Computed values

crystal, symmetry, system, theory, remark, result
Ti3Co2Pd2As4, Pm, -, BEEF-vdW, -, DOS within ~0.4 eV of E_F 0.690 states/eV per atom
Ti5Mo3N4, No. 25, "neutral vacancy on the titanium sublattice (site 2 of 5), periodic cell with 24 atoms", HSE06, -, DOS within ~0.4 eV of E_F 0.407 states/eV per atom
rock-salt vanadium nitride, -, -, WC, -, DOS within ~0.4 eV of E_F 0.872 states/eV per atom
fluorite-type PtAl2, Fm-3m, "Cr substituting for Al, 1 in 16", r2SCAN+rVV10, -, DOS within ~0.4 eV of E_F 0.376 states/eV per atom; near-E_F spin polarization 0.67 %; total spin magnetic moment of the cell 3.601 Bohr magnetons; largest on-site spin moment 3.443 Bohr magnetons
WCr, No. 221, "vanadium on the tungsten site, 25% V doping", HSE06, -, DOS within ~0.4 eV of E_F 0.437 states/eV per atom
copper(III) oxide, No. 65, "neutral vacancy on the copper sublattice (site 2 of 3), periodic cell with 30 atoms", HSE06, -, DOS within ~0.4 eV of E_F 0.089 states/eV per atom; near-E_F spin polarization -88.57 %; total spin magnetic moment of the cell 11 Bohr magnetons; largest on-site spin moment 1.070 Bohr magnetons
TiRhAs, No. 62, "hafnium on the titanium site, substitution level 1/8", HSE06, "doubtful: the average over energy may be far from the value at the Fermi level itself, and can even change the other way", DOS within ~0.4 eV of E_F 0.213 states/eV per atom
HfTa2AlC2, No. 194, -, HSE12s, -, DOS within ~0.4 eV of E_F 0.242 states/eV per atom
Sr4YSe5, I4/m, "Te substituting for Se (next to 4 Sr and 2 Y), 1 in 15", PBEsol, -, DOS within ~0.4 eV of E_F 0.256 states/eV per atom
Pd5Cu4, No. 139, -, BLYP, -, DOS within ~0.4 eV of E_F 0.889 states/eV per atom
Sr2Ir2GaSi, P4mm, -, r2SCAN, -, DOS within ~0.4 eV of E_F 0.449 states/eV per atom
PtPd6Cu, No. 123, "zinc on the copper site, substitution level 1/4", r2SCAN, -, DOS within ~0.4 eV of E_F 1.359 states/eV per atom
Zr5FeSb3, No. 193, -, HSE06, -, DOS within ~0.4 eV of E_F 0.505 states/eV per atom; near-E_F spin polarization 5.58 %; largest on-site spin moment 2.850 Bohr magnetons
HfSeTe, No. 156, -, BEEF-vdW, -, DOS within ~0.4 eV of E_F 0.218 states/eV per atom
TiWPt2Al4, Pmm2, "neutral Pt-on-Al antisite (site 4 of 4), 32-atom cell", rev-vdW-DF2, -, DOS within ~0.4 eV of E_F 0.634 states/eV per atom
Co2PtNi2Al5, No. 99, "neutral vacancy on the aluminum sublattice (next to 5 Al, 4 Co and 4 Pt), periodic cell with 40 atoms", r2SCAN, -, DOS within ~0.4 eV of E_F 0.395 states/eV per atom